DFT results

When SrMgF4 (strontium magnesium fluoride) (P2_1) is calculated with rVV10, the formation energy is -3.9 eV atom⁻¹.